DFT results

With r2SCAN, we obtain for a near-interfacial silicon vacancy in a SiO2/Si0.75Ge0.25 heterostructure ((001) orientation, Si0.75Ge0.25 strained in plane to match silicon) (0.9 angstroms inside the Si0.75Ge0.25 from interface 1, at a site with 2 O and 2 Si bonds) (remark: one site in one model; the defect moves or rebonds away from this site; includes a wider rearrangement of the stack; not converged with the cell's size; the same calculation in HSE06 missed its lab check) a (0/-1) charge transition level above the VBM of Si0.75Ge0.25 of 0.45 eV. With TASK, we obtain for B on Si's site with added H near the interface of pseudomorphic Si0.75Ge0.25 on Si(001) (d_int = 3.4 Å (in Si, from interface #1)) (remark: one site in one model; a metastable level in HSE06; the passivant doesn't stay bonded at the defect; the same calculation in HSE06 missed its lab check) a (-1/-2) charge transition level above the VBM of Si0.75Ge0.25 of 0.35 eV. Calculations on a Ge vacancy near the interface in a HfO2/SiO2/Si0.75Ge0.25(001) stack, Si0.75Ge0.25 strained to Si (interface 4 (SiO2 at the lower (001) face of Si0.75Ge0.25), 7.3 Å into Si0.75Ge0.25, bonded to 1 Ge + 3 Si) with TASK (remark: one site in one model; the defect moves or rebonds away from this site; not converged with the cell's size; the same calculation in HSE06 missed its lab check) yield a (0/-1) charge transition level above the VBM of Si0.75Ge0.25 of 0.16 eV and a (-1/-2) charge transition level above the VBM of Si0.75Ge0.25 of 0.52 eV.